First-principles data

We ran r2SCAN+U shifted to the HSE06 gap on CaCo2(PO4)2 [C2/c] and found that its refractive index at long wavelengths is 1.69, its electronic permittivity is 2.86, its refractive index at 589 nm is 1.71, its birefringence at long wavelengths is 0.017, its birefringence at 589 nm is 0.019 and its Abbe number is 56.
We ran r2SCAN+rVV10 on Y3GeTe2 [Immm] and found that its interband ε2 (0.5 eV) is 2.2, its interband ε2 (0.75 eV) is 0.67, its interband ε2 (1 eV) is 0.44, its interband ε2 (1.25 eV) is 2.2, its interband ε2 (1.5 eV) is 4.8 and its interband ε2 (2 eV) is 9.0.
When SrCaGa4O8 [Imm2] is calculated with HSE, the calculated band gap is 4.37 eV.
We ran r2SCAN+rVV10 shifted to the HSE06 gap on Th2H2TeSe2 [R-3m] and found that its onset of direct absorption at 1 per μm is 3.20 eV, its calculated onset above band gap is 0.16 eV, its onset of direct absorption at 10 per μm is 3.38 eV, its direct absorption at 589 nm is 0.00 per μm and its efficiency of an ideal solar cell 0.5 μm thick by direct absorption is 2.6 %.
We ran HSE on YSnTe3 [C2/m] and found that its calculated band gap is 0.00 eV.
When ZrCrFe [C2/m] is calculated with r²SCAN, the electrons per atom (filled shells, Zr 4d) is 3.2, the band centre from the Fermi level (filled shells, Zr 4d) is -1.99 eV, the electrons per atom (filled shells, Cr 3d) is 5.1, the band centre from the Fermi level (filled shells, Cr 3d) is -2.12 eV, the electrons per atom (filled shells, Fe 3d) is 6.7 and the band centre from the Fermi level (filled shells, Fe 3d) is -2.66 eV.
When La2IrAuC [P4/mmm] is calculated with r²SCAN, the bulk modulus is 108 GPa.
When Sc2Cu2Zn [Immm] is calculated with r²SCAN, the plasma frequency is 4.05 eV, the rms Fermi velocity is 3.68 ×10⁵ m/s, the resistivity times mean free path is 12.6 ×10⁻¹⁶ Ω m², the lowest plasma frequency is 3.82 eV, the highest plasma frequency is 4.37 eV and the resistivity times mean free path along best axis is 11.7 ×10⁻¹⁶ Ω m².
We ran r2SCAN+U on Tl2AgCuF8 [P-1] and found that its nearest neighbours (Cu–F) is 1.87 Å, its nearest neighbours (Tl–F) is 2.25 Å and its nearest neighbours (Ag–F) is 2.27 Å.
We ran r²SCAN on YCoAl2 [Cmcm] and found that its volume is 17.6 Å³ per atom.
When Sr3RhAu [P2_1/c] is calculated with r²SCAN, the formation energy is -0.43 eV per atom.
When Ba2Pt2In3Sn [Cm] is calculated with r²SCAN, the unscreened plasma energy of free electrons is 3.63 eV, the least unscreened plasma energy over polarisations is 3.11 eV, the lowest plasmon is 11.10 eV, the plasmonic quality −ε1/ε2 at 633 nm is 0.12, the sunlight absorbed by an opaque piece is 45 % and the daylight through a 10 nm film is 33 %.
When Ir-193 Moessbauer spectrometry of Y3IrAu2In3 [P-62m] is calculated with r²SCAN, the isomer shift against Ir metal (Ir) is 0.34 mm/s.
We ran r²SCAN on La2Ag [I4/mcm] and found that its electrons per atom (filled shells, La 5d) is 2.3, its band centre from the Fermi level (filled shells, La 5d) is -0.94 eV, its electrons per atom (filled shells, La 4f) is 0.1, its band centre from the Fermi level (filled shells, La 4f) is -0.83 eV, its electrons per atom (filled shells, Ag 4d) is 9.7 and its band centre from the Fermi level (filled shells, Ag 4d) is -5.19 eV.
We ran r²SCAN on CrCo5P [P4/mmm] and found that its absorption of a small sphere in water (400 to 700 nm) is 11 μm²/μm³ and its absorption of a small sphere in water (700 to 1350 nm) is 3.3 μm²/μm³.
When K3CdCr2Cl9 [P-3m1] is calculated with r2SCAN+U+rVV10, the magnetic moment is 0.53 μB per atom.